Relaxed structures from a DFT study of these cases:
- a 2-atom Mg cluster on bare tetragonal W2N(001), of the β-Mo2N type
- a single Mg adatom on bare tetragonal W2N(001), of the β-Mo2N type
- a 3-atom Mg cluster on bare tetragonal W2N(001), of the β-Mo2N type
- a 4-atom Mg cluster on bare tetragonal W2N(001), of the β-Mo2N type
- a 5-atom Mg cluster on bare tetragonal W2N(001), of the β-Mo2N type
- a 6-atom Mg cluster on bare tetragonal W2N(001), of the β-Mo2N type

They can include metastable forms and reference structures, such as a clean host or a free molecule. Learned potentials proposed many of the starting structures, and made any amorphous part.

A slab (MgN32W64), relaxed in PBEsol with the first 48 atoms held:
97
Lattice="12.1025 0 0 0 12.1025 0 0 0 24.8" pbc="T T F"
W 3.026 0 2
W 9.077 0 2
W 0 3.026 2
W 6.051 3.026 2
W 3.026 6.051 2
W 9.077 6.051 2
W 0 9.077 2
W 6.051 9.077 2
N 4.538 1.513 2.143
N 10.59 1.513 2.143
N 1.513 4.538 2.143
N 7.564 4.538 2.143
N 4.538 7.564 2.143
N 10.59 7.564 2.143
N 1.513 10.59 2.143
N 7.564 10.59 2.143
W 0 0 2.286
W 6.051 0 2.286
W 3.026 3.026 2.286
W 9.077 3.026 2.286
W 0 6.051 2.286
W 6.051 6.051 2.286
W 3.026 9.077 2.286
W 9.077 9.077 2.286
W 1.513 1.513 3.96
W 7.564 1.513 3.96
W 4.538 4.538 3.96
W 10.59 4.538 3.96
W 1.513 7.564 3.96
W 7.564 7.564 3.96
W 4.538 10.59 3.96
W 10.59 10.59 3.96
N 3.026 0 4.103
N 9.077 0 4.103
N 0 3.026 4.103
N 6.051 3.026 4.103
N 3.026 6.051 4.103
N 9.077 6.051 4.103
N 0 9.077 4.103
N 6.051 9.077 4.103
W 4.538 1.513 4.246
W 10.59 1.513 4.246
W 1.513 4.538 4.246
W 7.564 4.538 4.246
W 4.538 7.564 4.246
W 10.59 7.564 4.246
W 1.513 10.59 4.246
W 7.564 10.59 4.246
W 6.055 0.01 6.118
N 1.51 1.51 6.067
N 7.566 1.511 6.066
W 3.02 3.026 6.136
W 9.067 3.022 6.115
N 4.534 4.543 6.072
N 10.587 4.535 6.067
W 0.001 6.045 6.136
W 6.05 6.058 6.137
N 1.517 7.559 6.072
N 7.566 7.567 6.067
W 3.032 9.076 6.136
W 9.086 9.081 6.115
N 4.541 10.592 6.067
N 10.587 10.591 6.066
W 12.099 12.092 6.117
W 3.026 0.001 6.321
W 9.077 0 6.337
W -0.001 3.025 6.325
W 6.046 3.03 6.321
W 3.027 6.052 6.325
W 9.077 6.051 6.321
W 0.006 9.073 6.321
W 6.053 9.078 6.325
W 4.532 1.517 7.97
W 10.573 1.5 8.011
W 1.511 4.534 7.97
W 7.562 4.542 7.97
W 4.54 7.568 7.971
W 10.591 7.56 7.97
W 1.519 10.585 7.97
W 7.58 10.602 8.011
W 1.528 1.528 8.066
W 7.56 1.511 8.093
W 4.55 4.53 8.069
W 10.608 4.558 8.065
W 7.548 7.546 8.065
W 1.503 7.574 8.069
W 4.525 10.576 8.065
W 10.594 10.591 8.093
N 6.01 0.007 8.272
N 3.025 3.04 8.34
N 9.07 3.067 8.267
N 0.014 6.051 8.341
N 6.038 6.052 8.341
N 9.084 9.036 8.267
N 3.028 9.064 8.34
N 0.042 12.097 8.271
Mg 9.077 0 10.017

A slab (MgN32W64), relaxed in PBEsol with the first 48 atoms held:
97
Lattice="12.1025 0 0 0 12.1025 0 0 0 24.8" pbc="T T F"
W 3.026 0 2
W 9.077 0 2
W 0 3.026 2
W 6.051 3.026 2
W 3.026 6.051 2
W 9.077 6.051 2
W 0 9.077 2
W 6.051 9.077 2
N 4.538 1.513 2.143
N 10.59 1.513 2.143
N 1.513 4.538 2.143
N 7.564 4.538 2.143
N 4.538 7.564 2.143
N 10.59 7.564 2.143
N 1.513 10.59 2.143
N 7.564 10.59 2.143
W 0 0 2.286
W 6.051 0 2.286
W 3.026 3.026 2.286
W 9.077 3.026 2.286
W 0 6.051 2.286
W 6.051 6.051 2.286
W 3.026 9.077 2.286
W 9.077 9.077 2.286
W 1.513 1.513 3.96
W 7.564 1.513 3.96
W 4.538 4.538 3.96
W 10.59 4.538 3.96
W 1.513 7.564 3.96
W 7.564 7.564 3.96
W 4.538 10.59 3.96
W 10.59 10.59 3.96
N 3.026 0 4.103
N 9.077 0 4.103
N 0 3.026 4.103
N 6.051 3.026 4.103
N 3.026 6.051 4.103
N 9.077 6.051 4.103
N 0 9.077 4.103
N 6.051 9.077 4.103
W 4.538 1.513 4.246
W 10.59 1.513 4.246
W 1.513 4.538 4.246
W 7.564 4.538 4.246
W 4.538 7.564 4.246
W 10.59 7.564 4.246
W 1.513 10.59 4.246
W 7.564 10.59 4.246
W 0 0.006 6.136
N 1.515 1.515 6.067
N 7.569 1.508 6.071
W 3.035 3.03 6.118
W 9.082 3.025 6.136
N 4.536 4.541 6.066
N 10.592 4.54 6.067
W 6.046 6.042 6.118
W 0.005 6.061 6.117
N 1.515 7.561 6.066
N 7.561 7.562 6.067
W 3.016 9.072 6.117
W 9.071 9.077 6.136
N 4.537 10.587 6.067
N 10.585 10.594 6.071
W 6.052 12.097 6.136
W 3.026 0 6.321
W 9.077 0 6.325
W 0.005 3.031 6.325
W 6.057 3.02 6.321
W 3.026 6.051 6.339
W 9.077 6.051 6.321
W 6.046 9.072 6.325
W 12.097 9.083 6.321
W 4.543 1.507 7.971
W 10.592 1.516 7.971
W 7.57 4.534 7.971
W 1.525 4.551 8.012
W 4.526 7.552 8.012
W 10.584 7.569 7.971
W 1.508 10.596 7.971
W 7.561 10.587 7.971
W 1.501 1.499 8.065
W 7.556 1.521 8.069
W 4.544 4.534 8.093
W 10.576 4.526 8.065
W 1.508 7.569 8.093
W 7.578 7.576 8.065
W 4.551 10.604 8.065
W 10.598 10.581 8.069
N 12.09 0.002 8.338
N 3.033 2.985 8.271
N 9.079 3.013 8.338
N 6.092 6.044 8.272
N 12.062 6.059 8.271
N 3.018 9.117 8.271
N 9.075 9.089 8.338
N 6.064 12.1 8.338
Mg 3.026 6.051 10.015

A slab (MgN32W64, net moment 0.4 μB), relaxed in r2SCAN+rVV10 with the first 48 atoms held:
97
Lattice="12.1025 0 0 0 12.1025 0 0 0 24.8" pbc="T T F"
W 3.026 0 2
W 9.077 0 2
W 0 3.026 2
W 6.051 3.026 2
W 3.026 6.051 2
W 9.077 6.051 2
W 0 9.077 2
W 6.051 9.077 2
N 4.538 1.513 2.143
N 10.59 1.513 2.143
N 1.513 4.538 2.143
N 7.564 4.538 2.143
N 4.538 7.564 2.143
N 10.59 7.564 2.143
N 1.513 10.59 2.143
N 7.564 10.59 2.143
W 0 0 2.286
W 6.051 0 2.286
W 3.026 3.026 2.286
W 9.077 3.026 2.286
W 0 6.051 2.286
W 6.051 6.051 2.286
W 3.026 9.077 2.286
W 9.077 9.077 2.286
W 1.513 1.513 3.96
W 7.564 1.513 3.96
W 4.538 4.538 3.96
W 10.59 4.538 3.96
W 1.513 7.564 3.96
W 7.564 7.564 3.96
W 4.538 10.59 3.96
W 10.59 10.59 3.96
N 3.026 0 4.103
N 9.077 0 4.103
N 0 3.026 4.103
N 6.051 3.026 4.103
N 3.026 6.051 4.103
N 9.077 6.051 4.103
N 0 9.077 4.103
N 6.051 9.077 4.103
W 4.538 1.513 4.246
W 10.59 1.513 4.246
W 1.513 4.538 4.246
W 7.564 4.538 4.246
W 4.538 7.564 4.246
W 10.59 7.564 4.246
W 1.513 10.59 4.246
W 7.564 10.59 4.246
W 0 0.01 6.143
N 1.516 1.521 6.072
N 7.57 1.507 6.078
W 3.037 3.033 6.112
W 9.086 3.025 6.143
N 4.537 4.54 6.067
N 10.597 4.541 6.072
W 6.044 6.04 6.113
W 0.007 6.062 6.112
N 1.514 7.563 6.067
N 7.556 7.561 6.072
W 3.014 9.07 6.112
W 9.068 9.077 6.143
N 4.536 10.582 6.072
N 10.584 10.596 6.077
W 6.052 12.093 6.143
W 3.026 0 6.335
W 9.077 0 6.346
W 0.001 3.027 6.344
W 6.059 3.018 6.337
W 9.077 6.051 6.334
W 6.05 9.076 6.344
W 12.094 9.085 6.337
W 3.026 6.051 6.355
W 4.54 1.511 7.973
W 10.591 1.514 7.974
W 7.567 4.537 7.973
W 1.532 4.558 8.017
W 4.519 7.545 8.017
W 10.587 7.566 7.972
W 1.511 10.592 7.973
W 7.563 10.589 7.973
W 1.496 1.476 8.077
W 7.552 1.525 8.084
W 4.543 4.535 8.108
W 10.553 4.521 8.077
W 1.509 7.568 8.108
W 7.601 7.581 8.077
W 4.555 10.627 8.077
W 10.602 10.577 8.084
N 3.03 2.977 8.275
N 6.101 6.048 8.276
N 12.054 6.055 8.275
N 3.022 9.126 8.275
N 6.069 0.004 8.37
N 9.073 3.009 8.37
N 9.081 9.094 8.37
N 12.085 12.098 8.37
Mg 3.025 6.051 10.037

A slab (MgN32W64), relaxed in RPBE with the first 48 atoms held:
97
Lattice="12.1025 0 0 0 12.1025 0 0 0 24.8" pbc="T T F"
W 3.026 0 2
W 9.077 0 2
W 0 3.026 2
W 6.051 3.026 2
W 3.026 6.051 2
W 9.077 6.051 2
W 0 9.077 2
W 6.051 9.077 2
N 4.538 1.513 2.143
N 10.59 1.513 2.143
N 1.513 4.538 2.143
N 7.564 4.538 2.143
N 4.538 7.564 2.143
N 10.59 7.564 2.143
N 1.513 10.59 2.143
N 7.564 10.59 2.143
W 0 0 2.286
W 6.051 0 2.286
W 3.026 3.026 2.286
W 9.077 3.026 2.286
W 0 6.051 2.286
W 6.051 6.051 2.286
W 3.026 9.077 2.286
W 9.077 9.077 2.286
W 1.513 1.513 3.96
W 7.564 1.513 3.96
W 4.538 4.538 3.96
W 10.59 4.538 3.96
W 1.513 7.564 3.96
W 7.564 7.564 3.96
W 4.538 10.59 3.96
W 10.59 10.59 3.96
N 3.026 0 4.103
N 9.077 0 4.103
N 0 3.026 4.103
N 6.051 3.026 4.103
N 3.026 6.051 4.103
N 9.077 6.051 4.103
N 0 9.077 4.103
N 6.051 9.077 4.103
W 4.538 1.513 4.246
W 10.59 1.513 4.246
W 1.513 4.538 4.246
W 7.564 4.538 4.246
W 4.538 7.564 4.246
W 10.59 7.564 4.246
W 1.513 10.59 4.246
W 7.564 10.59 4.246
N 1.516 1.516 6.132
N 7.568 1.509 6.137
N 4.536 4.541 6.131
N 10.593 4.541 6.132
N 1.515 7.562 6.13
N 7.561 7.561 6.132
N 4.536 10.586 6.132
N 10.586 10.594 6.137
W 0.001 0.005 6.216
W 3.037 3.033 6.199
W 9.082 3.027 6.216
W 6.044 6.04 6.2
W 0.007 6.063 6.199
W 3.014 9.07 6.199
W 9.072 9.075 6.215
W 6.05 12.098 6.216
W 3.026 0 6.408
W 9.077 0 6.412
W 0.006 3.031 6.412
W 6.057 3.019 6.41
W 3.026 6.051 6.436
W 9.077 6.051 6.407
W 6.046 9.071 6.412
W 12.096 9.083 6.41
W 4.544 1.505 8.088
W 10.592 1.516 8.085
W 7.572 4.533 8.088
W 1.525 4.551 8.133
W 4.526 7.552 8.133
W 10.582 7.57 8.087
W 1.507 10.597 8.087
W 7.561 10.587 8.085
W 1.498 1.498 8.171
W 7.557 1.52 8.177
W 4.54 4.537 8.207
W 10.575 4.524 8.171
W 1.511 7.566 8.207
W 7.579 7.578 8.171
W 4.553 10.605 8.171
W 10.597 10.583 8.177
N 3.032 2.983 8.417
N 6.094 6.045 8.417
N 12.06 6.058 8.416
N 3.019 9.12 8.416
N 12.088 0.003 8.497
N 9.079 3.012 8.497
N 9.074 9.091 8.497
N 6.065 12.1 8.497
Mg 3.025 6.051 10.212

A slab (Mg2N32W64), relaxed in PBEsol with the first 48 atoms held:
98
Lattice="12.1025 0 0 0 12.1025 0 0 0 24.8" pbc="T T F"
W 3.026 0 2
W 9.077 0 2
W 0 3.026 2
W 6.051 3.026 2
W 3.026 6.051 2
W 9.077 6.051 2
W 0 9.077 2
W 6.051 9.077 2
N 4.538 1.513 2.143
N 10.59 1.513 2.143
N 1.513 4.538 2.143
N 7.564 4.538 2.143
N 4.538 7.564 2.143
N 10.59 7.564 2.143
N 1.513 10.59 2.143
N 7.564 10.59 2.143
W 0 0 2.286
W 6.051 0 2.286
W 3.026 3.026 2.286
W 9.077 3.026 2.286
W 0 6.051 2.286
W 6.051 6.051 2.286
W 3.026 9.077 2.286
W 9.077 9.077 2.286
W 1.513 1.513 3.96
W 7.564 1.513 3.96
W 4.538 4.538 3.96
W 10.59 4.538 3.96
W 1.513 7.564 3.96
W 7.564 7.564 3.96
W 4.538 10.59 3.96
W 10.59 10.59 3.96
N 3.026 0 4.103
N 9.077 0 4.103
N 0 3.026 4.103
N 6.051 3.026 4.103
N 3.026 6.051 4.103
N 9.077 6.051 4.103
N 0 9.077 4.103
N 6.051 9.077 4.103
W 4.538 1.513 4.246
W 10.59 1.513 4.246
W 1.513 4.538 4.246
W 7.564 4.538 4.246
W 4.538 7.564 4.246
W 10.59 7.564 4.246
W 1.513 10.59 4.246
W 7.564 10.59 4.246
W 6.049 6.046 6.014
W 0.007 0 6.129
W 6.066 0.005 6.112
N 1.516 1.519 6.072
N 7.561 1.516 6.068
W 3.034 3.037 6.14
W 9.072 3.007 6.122
N 4.546 4.541 6.07
N 10.584 4.54 6.066
W 12.099 6.051 6.137
N 1.511 7.566 6.07
N 7.559 7.558 6.074
W 3.027 9.08 6.129
N 4.542 10.592 6.062
N 10.592 10.584 6.072
W 9.067 9.063 6.151
W 6.026 3.012 6.339
W 12.098 3.029 6.322
W 3.008 6.039 6.32
W 9.085 6.066 6.324
W -0.001 9.077 6.325
W 6.067 9.088 6.322
W 3.022 12.097 6.324
W 9.08 12.094 6.321
W 4.569 1.516 8.02
W 10.6 1.502 7.973
W 1.486 4.547 7.975
W 7.561 4.55 7.998
N 6.046 6.056 8.043
W 4.55 7.569 7.982
W 10.603 7.558 7.975
W 1.51 10.599 7.972
W 7.567 10.606 7.974
W 1.495 1.503 8.066
W 7.56 1.531 8.098
W 4.45 4.488 8.115
W 10.588 4.544 8.061
W 1.526 7.567 8.064
W 7.619 7.636 8.102
W 4.51 10.56 8.058
W 10.579 10.599 8.068
N 2.951 3.004 8.323
N 9.127 3.008 8.286
N 12.098 6.061 8.342
N 3.004 9.083 8.332
N 6.057 12.059 8.259
N 12.101 12.087 8.339
N 9.111 9.097 8.373
Mg 6.048 3.045 10.015
Mg 5.994 6.141 10.162

A slab (Mg2N32W64), relaxed in PBEsol with the first 48 atoms held:
98
Lattice="12.1025 0 0 0 12.1025 0 0 0 24.8" pbc="T T F"
W 3.026 0 2
W 9.077 0 2
W 0 3.026 2
W 6.051 3.026 2
W 3.026 6.051 2
W 9.077 6.051 2
W 0 9.077 2
W 6.051 9.077 2
N 4.538 1.513 2.143
N 10.59 1.513 2.143
N 1.513 4.538 2.143
N 7.564 4.538 2.143
N 4.538 7.564 2.143
N 10.59 7.564 2.143
N 1.513 10.59 2.143
N 7.564 10.59 2.143
W 0 0 2.286
W 6.051 0 2.286
W 3.026 3.026 2.286
W 9.077 3.026 2.286
W 0 6.051 2.286
W 6.051 6.051 2.286
W 3.026 9.077 2.286
W 9.077 9.077 2.286
W 1.513 1.513 3.96
W 7.564 1.513 3.96
W 4.538 4.538 3.96
W 10.59 4.538 3.96
W 1.513 7.564 3.96
W 7.564 7.564 3.96
W 4.538 10.59 3.96
W 10.59 10.59 3.96
N 3.026 0 4.103
N 9.077 0 4.103
N 0 3.026 4.103
N 6.051 3.026 4.103
N 3.026 6.051 4.103
N 9.077 6.051 4.103
N 0 9.077 4.103
N 6.051 9.077 4.103
W 4.538 1.513 4.246
W 10.59 1.513 4.246
W 1.513 4.538 4.246
W 7.564 4.538 4.246
W 4.538 7.564 4.246
W 10.59 7.564 4.246
W 1.513 10.59 4.246
W 7.564 10.59 4.246
W 6.051 6.051 6.017
W 0 0 6.129
W 6.052 0 6.136
N 1.516 1.516 6.076
N 7.562 1.513 6.069
W 9.078 3.024 6.131
N 4.543 4.544 6.075
N 10.59 4.541 6.069
W 0 6.051 6.136
N 1.513 7.563 6.069
N 7.559 7.56 6.075
W 3.025 9.078 6.131
N 4.54 10.59 6.069
N 10.587 10.587 6.076
W 3.034 3.034 6.152
W 9.068 9.069 6.152
W 9.077 0.002 6.326
W 6.035 3.015 6.326
W 12.1 3.025 6.327
W 3.014 6.035 6.325
W 9.087 6.068 6.326
W 0.002 9.077 6.326
W 6.067 9.088 6.325
W 3.025 12.1 6.326
W 4.545 1.498 7.976
W 10.598 1.504 7.975
W 1.497 4.544 7.975
W 7.556 4.548 7.982
N 6.055 6.047 8.046
W 4.55 7.554 7.984
W 10.605 7.558 7.976
W 1.505 10.598 7.974
W 7.559 10.606 7.975
W 1.512 1.512 8.074
W 7.572 1.533 8.066
W 4.473 4.476 8.103
W 10.57 4.53 8.066
W 1.53 7.573 8.066
W 7.626 7.629 8.103
W 4.529 10.572 8.066
W 10.59 10.591 8.074
N 0 0 8.33
N 6.051 0 8.328
N 9.089 3.014 8.325
N 0 6.051 8.329
N 3.014 9.088 8.323
N 2.998 2.998 8.373
N 9.104 9.104 8.372
Mg 6.022 6.092 10.182
Mg 6.544 5.234 13.095

A slab (Mg2N32W64), relaxed in RPBE with the first 48 atoms held:
98
Lattice="12.1025 0 0 0 12.1025 0 0 0 24.8" pbc="T T F"
W 3.026 0 2
W 9.077 0 2
W 0 3.026 2
W 6.051 3.026 2
W 3.026 6.051 2
W 9.077 6.051 2
W 0 9.077 2
W 6.051 9.077 2
N 4.538 1.513 2.143
N 10.59 1.513 2.143
N 1.513 4.538 2.143
N 7.564 4.538 2.143
N 4.538 7.564 2.143
N 10.59 7.564 2.143
N 1.513 10.59 2.143
N 7.564 10.59 2.143
W 0 0 2.286
W 6.051 0 2.286
W 3.026 3.026 2.286
W 9.077 3.026 2.286
W 0 6.051 2.286
W 6.051 6.051 2.286
W 3.026 9.077 2.286
W 9.077 9.077 2.286
W 1.513 1.513 3.96
W 7.564 1.513 3.96
W 4.538 4.538 3.96
W 10.59 4.538 3.96
W 1.513 7.564 3.96
W 7.564 7.564 3.96
W 4.538 10.59 3.96
W 10.59 10.59 3.96
N 3.026 0 4.103
N 9.077 0 4.103
N 0 3.026 4.103
N 6.051 3.026 4.103
N 3.026 6.051 4.103
N 9.077 6.051 4.103
N 0 9.077 4.103
N 6.051 9.077 4.103
W 4.538 1.513 4.246
W 10.59 1.513 4.246
W 1.513 4.538 4.246
W 7.564 4.538 4.246
W 4.538 7.564 4.246
W 10.59 7.564 4.246
W 1.513 10.59 4.246
W 7.564 10.59 4.246
N 1.518 1.52 6.139
N 7.562 1.515 6.132
N 4.545 4.54 6.131
N 10.585 4.538 6.13
W 6.047 6.044 6.093
N 1.51 7.567 6.134
N 7.558 7.557 6.138
N 4.543 10.593 6.125
N 10.59 10.584 6.139
W 0.006 0.001 6.21
W 6.068 0.007 6.196
W 3.037 3.039 6.222
W 9.069 3.004 6.204
W 12.101 6.049 6.216
W 3.03 9.077 6.205
W 9.065 9.063 6.23
W 6.027 3.01 6.432
W 12.098 3.027 6.407
W 3.01 6.043 6.408
W 9.084 6.063 6.41
W -0.001 9.078 6.412
W 6.064 9.086 6.409
W 3.022 12.096 6.409
W 9.081 12.093 6.411
W 4.569 1.523 8.143
W 10.603 1.501 8.09
W 1.491 4.547 8.088
W 7.565 4.548 8.114
W 4.551 7.575 8.102
W 10.602 7.558 8.087
W 1.512 10.6 8.086
W 7.568 10.602 8.088
W 1.492 1.498 8.173
W 7.553 1.534 8.214
W 4.459 4.49 8.225
W 10.59 4.546 8.165
N 6.048 6.056 8.164
W 1.523 7.565 8.169
W 7.62 7.635 8.214
W 4.506 10.563 8.161
W 10.582 10.598 8.177
N 9.13 3.009 8.434
N 6.055 12.054 8.404
N 2.95 3.004 8.471
N 12.098 6.062 8.499
N 3.001 9.083 8.489
N 9.114 9.097 8.533
N 12.101 12.085 8.503
Mg 6.054 3.047 10.216
Mg 6.009 6.153 10.337

A slab (Mg2N32W64, net moment 0.1 μB), relaxed in r2SCAN+rVV10 with the first 48 atoms held:
98
Lattice="12.1025 0 0 0 12.1025 0 0 0 24.8" pbc="T T F"
W 3.026 0 2
W 9.077 0 2
W 0 3.026 2
W 6.051 3.026 2
W 3.026 6.051 2
W 9.077 6.051 2
W 0 9.077 2
W 6.051 9.077 2
N 4.538 1.513 2.143
N 10.59 1.513 2.143
N 1.513 4.538 2.143
N 7.564 4.538 2.143
N 4.538 7.564 2.143
N 10.59 7.564 2.143
N 1.513 10.59 2.143
N 7.564 10.59 2.143
W 0 0 2.286
W 6.051 0 2.286
W 3.026 3.026 2.286
W 9.077 3.026 2.286
W 0 6.051 2.286
W 6.051 6.051 2.286
W 3.026 9.077 2.286
W 9.077 9.077 2.286
W 1.513 1.513 3.96
W 7.564 1.513 3.96
W 4.538 4.538 3.96
W 10.59 4.538 3.96
W 1.513 7.564 3.96
W 7.564 7.564 3.96
W 4.538 10.59 3.96
W 10.59 10.59 3.96
N 3.026 0 4.103
N 9.077 0 4.103
N 0 3.026 4.103
N 6.051 3.026 4.103
N 3.026 6.051 4.103
N 9.077 6.051 4.103
N 0 9.077 4.103
N 6.051 9.077 4.103
W 4.538 1.513 4.246
W 10.59 1.513 4.246
W 1.513 4.538 4.246
W 7.564 4.538 4.246
W 4.538 7.564 4.246
W 10.59 7.564 4.246
W 1.513 10.59 4.246
W 7.564 10.59 4.246
W 6.049 6.044 5.99
W 0.008 0 6.128
W 6.065 0.008 6.097
N 1.518 1.519 6.078
N 7.558 1.512 6.072
W 3.037 3.038 6.15
W 9.072 3.001 6.123
N 4.55 4.546 6.08
N 10.581 4.537 6.069
W 12.099 6.05 6.139
N 7.552 7.55 6.086
N 1.508 7.566 6.074
W 3.029 9.083 6.135
N 4.542 10.593 6.065
N 10.59 10.581 6.077
W 9.065 9.062 6.161
W 12.096 3.028 6.337
W 3.006 6.041 6.339
W 9.085 6.07 6.342
W 0.004 9.081 6.342
W 6.071 9.089 6.34
W 3.024 12.099 6.343
W 9.085 12.095 6.338
W 6.021 3.009 6.359
W 4.585 1.506 8.037
W 10.608 1.494 7.977
W 1.476 4.557 7.978
W 7.554 4.553 8.005
N 6.048 6.055 8.021
W 10.611 7.549 7.975
W 4.559 7.563 7.984
W 1.501 10.606 7.975
W 7.555 10.613 7.975
W 1.498 1.515 8.078
W 7.575 1.555 8.117
W 4.428 4.472 8.134
W 10.582 4.543 8.071
W 1.538 7.577 8.076
W 7.638 7.659 8.124
W 4.495 10.546 8.069
W 10.575 10.596 8.08
N 6.059 12.058 8.246
N 9.141 3.008 8.302
N 2.937 3 8.356
N 12.1 6.066 8.365
N 2.999 9.082 8.362
N 9.123 9.108 8.411
N 0.001 12.087 8.358
Mg 6.05 3.053 10.037
Mg 6.013 6.134 10.141

A slab (Mg2N32W64), relaxed in RPBE with the first 48 atoms held:
98
Lattice="12.1025 0 0 0 12.1025 0 0 0 24.8" pbc="T T F"
W 3.026 0 2
W 9.077 0 2
W 0 3.026 2
W 6.051 3.026 2
W 3.026 6.051 2
W 9.077 6.051 2
W 0 9.077 2
W 6.051 9.077 2
N 4.538 1.513 2.143
N 10.59 1.513 2.143
N 1.513 4.538 2.143
N 7.564 4.538 2.143
N 4.538 7.564 2.143
N 10.59 7.564 2.143
N 1.513 10.59 2.143
N 7.564 10.59 2.143
W 0 0 2.286
W 6.051 0 2.286
W 3.026 3.026 2.286
W 9.077 3.026 2.286
W 0 6.051 2.286
W 6.051 6.051 2.286
W 3.026 9.077 2.286
W 9.077 9.077 2.286
W 1.513 1.513 3.96
W 7.564 1.513 3.96
W 4.538 4.538 3.96
W 10.59 4.538 3.96
W 1.513 7.564 3.96
W 7.564 7.564 3.96
W 4.538 10.59 3.96
W 10.59 10.59 3.96
N 3.026 0 4.103
N 9.077 0 4.103
N 0 3.026 4.103
N 6.051 3.026 4.103
N 3.026 6.051 4.103
N 9.077 6.051 4.103
N 0 9.077 4.103
N 6.051 9.077 4.103
W 4.538 1.513 4.246
W 10.59 1.513 4.246
W 1.513 4.538 4.246
W 7.564 4.538 4.246
W 4.538 7.564 4.246
W 10.59 7.564 4.246
W 1.513 10.59 4.246
W 7.564 10.59 4.246
N 1.516 1.516 6.144
N 7.563 1.512 6.134
N 4.543 4.543 6.139
N 10.591 4.54 6.134
W 6.051 6.051 6.095
N 1.512 7.563 6.134
N 7.559 7.56 6.139
N 4.54 10.59 6.134
N 10.586 10.586 6.144
W 0 0 6.213
W 6.052 0 6.218
W 3.035 3.035 6.231
W 9.074 3.028 6.211
W 0 6.051 6.218
W 3.029 9.073 6.211
W 9.067 9.068 6.231
W 3.025 -0.001 6.414
W 9.078 0 6.414
W 0 3.025 6.414
W 6.041 3.018 6.415
W 3.018 6.041 6.415
W 9.084 6.062 6.415
W 0.001 9.078 6.414
W 6.062 9.085 6.415
W 4.543 1.5 8.091
W 10.6 1.502 8.091
W 1.5 4.543 8.091
W 7.559 4.545 8.104
W 4.547 7.556 8.106
W 10.603 7.559 8.091
W 1.503 10.6 8.091
W 7.56 10.603 8.091
W 1.512 1.513 8.184
W 7.574 1.526 8.173
W 4.478 4.481 8.214
W 10.577 4.528 8.172
N 6.054 6.048 8.162
W 1.524 7.575 8.172
W 7.622 7.623 8.215
W 4.527 10.578 8.172
W 10.59 10.59 8.184
N 0 0 8.496
N 6.051 0 8.485
N 3 3 8.53
N 9.091 3.012 8.48
N 0 6.051 8.484
N 3.013 9.09 8.479
N 9.102 9.102 8.529
Mg 6.036 6.077 10.371
Mg 6.2 5.674 13.54

A slab (Mg3N32W64), relaxed in PBEsol with the first 48 atoms held:
99
Lattice="12.1025 0 0 0 12.1025 0 0 0 24.8" pbc="T T F"
W 3.026 0 2
W 9.077 0 2
W 0 3.026 2
W 6.051 3.026 2
W 3.026 6.051 2
W 9.077 6.051 2
W 0 9.077 2
W 6.051 9.077 2
N 4.538 1.513 2.143
N 10.59 1.513 2.143
N 1.513 4.538 2.143
N 7.564 4.538 2.143
N 4.538 7.564 2.143
N 10.59 7.564 2.143
N 1.513 10.59 2.143
N 7.564 10.59 2.143
W 0 0 2.286
W 6.051 0 2.286
W 3.026 3.026 2.286
W 9.077 3.026 2.286
W 0 6.051 2.286
W 6.051 6.051 2.286
W 3.026 9.077 2.286
W 9.077 9.077 2.286
W 1.513 1.513 3.96
W 7.564 1.513 3.96
W 4.538 4.538 3.96
W 10.59 4.538 3.96
W 1.513 7.564 3.96
W 7.564 7.564 3.96
W 4.538 10.59 3.96
W 10.59 10.59 3.96
N 3.026 0 4.103
N 9.077 0 4.103
N 0 3.026 4.103
N 6.051 3.026 4.103
N 3.026 6.051 4.103
N 9.077 6.051 4.103
N 0 9.077 4.103
N 6.051 9.077 4.103
W 4.538 1.513 4.246
W 10.59 1.513 4.246
W 1.513 4.538 4.246
W 7.564 4.538 4.246
W 4.538 7.564 4.246
W 10.59 7.564 4.246
W 1.513 10.59 4.246
W 7.564 10.59 4.246
W 9.077 3.026 6
W 6.066 0.012 6.144
N 1.508 1.513 6.063
N 7.574 1.517 6.07
W 3.017 3.014 6.116
N 4.535 4.54 6.062
N 10.585 4.528 6.07
W 12.091 6.037 6.144
W 6.046 6.057 6.125
N 1.513 7.555 6.069
N 7.562 7.568 6.062
W 3.035 9.068 6.126
W 9.089 9.085 6.116
N 4.546 10.589 6.07
N 10.589 10.594 6.063
W 0.02 12.083 6.103
W 6.033 3.011 6.316
W 0.023 3.06 6.334
W 3.031 6.055 6.325
W 9.092 6.069 6.316
W 0.001 9.071 6.315
W 6.047 9.072 6.325
W 3.031 12.101 6.315
W 9.042 12.079 6.334
W 4.513 1.513 7.974
W 10.589 1.513 7.999
N 9.066 3.035 8.03
W 1.504 4.506 8.024
W 7.565 4.537 7.969
W 4.536 7.566 7.971
W 10.59 7.588 7.974
W 1.527 10.575 7.967
W 7.596 10.598 8.024
W 1.508 1.538 8.093
W 7.467 1.455 8.119
W 4.569 4.553 8.055
W 10.647 4.635 8.118
W 7.55 7.534 8.055
W 1.513 7.593 8.063
W 4.51 10.59 8.063
W 10.565 10.595 8.093
N 0.06 12.043 8.228
N 3.064 3.03 8.275
N 0.032 6.12 8.331
N 6.037 6.066 8.336
N 9.073 9.039 8.275
N 3.041 9.062 8.347
N 5.983 12.07 8.331
Mg 9.119 0.058 10.018
Mg 12.044 2.984 10.018
Mg 8.938 3.162 10.154
